## tetragonal CuCoHfSi2 (space group I-4m2)
DFT (PBEsol) results
formation energy: -0.62 eV/atom

## L12 ZrPt3 (space group Pm-3m), +1.5% biaxial strain in the (001) plane
MACE-MPA-0 (machine-learned potential) results
energy relative to the unstrained cell: 7.245 meV/atom
mean in-plane stress, positive in tension: 4.507 GPa

## orthorhombic CuLuSe2 (space group Pnma), in the unit cell of ScCuSe2
r²SCAN+D3(BJ)-ATM results
calculated band gap: 1.40 eV

## monoclinic BiS2 (bismuth disulfide) (space group P21)
r²SCAN+D3(BJ) results
mean distance from the Bi site to its 3 nearest neighbours: 2.738 Å

## orthorhombic CsO (cesium peroxide) (space group Cmce), [010] axis strained uniaxially by +2.25%
r2SCAN meta-GGA results
static dielectric constant: 8.8

## orthorhombic Pt (platinum) (space group Cmcm)
MS2 results
calculated band gap: 0.00 eV
measured: Pt (Fm-3m): band gap 0 eV (a metal, no gap)

## orthorhombic ordered Ga0.25Al0.75 (space group Cmmm)
PBEsol+D3(BJ) results
remark: doubtful
mean Fermi velocity: 11.85 10⁵ m/s

## orthorhombic AlCu (space group Cmme)
BEEF-vdW results
remark: doubtful
density of states within about 0.2 eV of the Fermi level: 0.268 states/eV per atom

## delta-AuSn (space group P63/mmc), +1% uniaxial strain along [11-20], other dimensions held
SOGGA results
density of states within about 0.2 eV of the Fermi level: 0.320 states/eV per atom
mean Fermi velocity: 11.31 10⁵ m/s
energy relative to the unstrained cell: 0.674 meV/atom
uniaxial stress, positive in tension: 1.100 GPa

## rhombohedral Al2In3N3As2 (space group R3m), P = 1.5 GPa
HSE06 hybrid DFT results
volume: 17.6 Å³/atom

## tetragonal AuGeP2 (space group I-42d)
MACE-MPA-0 (machine-learned potential) results
bulk modulus: 57 GPa

## rhombohedral Sn2Ge2SSe3 (space group R3m), +1.5% strain along [11-20], no Poisson relaxation
HSE06 hybrid DFT results
calculated smallest direct gap: 0.523 eV
energy relative to the unstrained cell: 1.518 meV/atom
uniaxial stress, positive in tension: 1.269 GPa